| formula | case | method | remark | result |
|---|---|---|---|---|
| reaction Ir(EtCp)(cod)* + O* → Ir(cyclo[C(CHCH3)CHCHCHCH])(cod)* + OH* on Ir(111) | cod: 1,5-cyclooctadiene | RPBE//rev-vdW-DF2 | this method puts whole depositions too far uphill | reaction energy with each species adsorbed separately -1.01 eV |
| the reaction Al(CH3)Br2* → Al(CH3)Br* + Br* on Al-terminated γ-TiAl(110) | - | rev-vdW-DF2 | this method puts whole depositions too far uphill | reaction energy with each species adsorbed separately 0.09 eV |
| (111) surface of silicon with one H atop every top-layer Si atom | etch step (*Si)3SiCl + Cl2(g) → (*Si)2SiCl2 + *SiCl (Cl2 breaking the Si-Si back bond), 1.15 nm² slab cell | HSE06-D3(BJ)//r2SCAN+rVV10 | not checked against measurements; a ligand bridges two atoms, which the equation doesn't show; other bonds change too | ΔE_rxn (separated reactants → product) -0.21 eV |
| loss of one H atom from adsorbed CH3CH2CH2CH to the Rh(211) surface, leaving CH3CH2CH2C* and H* | - | optB88-vdW//rev-vdW-DF2 | not checked against measurements | reaction energy with each species adsorbed separately -0.39 eV |
| the reaction Ta(C2H4)Cl4* → TaCl4* + C2H4* on Al-terminated Al3Ta(110) | - | rev-vdW-DF2 | this method puts whole depositions too far uphill; the program warned about an electronic state | reaction energy with each species adsorbed separately -0.39 eV |
| SiFI2* dissociation into SiFI* and I* on the Si-terminated C49-TiSi2(021) surface (a < c < b) | - | r2SCAN+rVV10//rev-vdW-DF2 | not checked against measurements | reaction energy with each species adsorbed separately -0.98 eV |
| RuF_ads → Ru_ads + F_ads on the (0001) surface of ruthenium | - | optB88-vdW//rev-vdW-DF2 | this method puts whole depositions too far uphill | reaction energy with each species adsorbed separately 0.68 eV |
| the reaction CH3C(CH2)(CH3)NH2* → CH3C(CH2)2NH2* + H* on Mo/N-terminated β-Mo2N(001) | - | RPBE//rev-vdW-DF2 | not checked against measurements | reaction energy with each species adsorbed separately 0.04 eV |